Simulation summary

formula; system; theory; remark; leading-edge position of the O K-edge XAS at σ_abs = 0.25 Mb [eV]; O K-edge absorption centroid position in the 528–548 eV window [eV]; photon energy of the 1st of 3 absorption maxima at the oxygen K edge [eV]; E_peak (O K-edge XAS, 2nd of 3 peaks) [eV]; oxygen K-edge NEXAFS peak position (3rd peak out of 3) [eV]
amorphous InGaZnO4 with a low mass density of 5.24 g cm⁻³; O atom (neighbours Ga at 1.86 Å (which has 4 O), In at 2.19 Å (5 O), In at 2.33 Å (5 O), In at 2.36 Å (5 O)), defect-free, quenched sample 5, 1 eV broadening, energy scale calibrated to ZnO's measured peak; LAK with a full core hole on r2SCAN geometries; "such values missed their lab check; a learned potential made the glass"; 531.62; 538.45; 533.3; 537.2; 539.2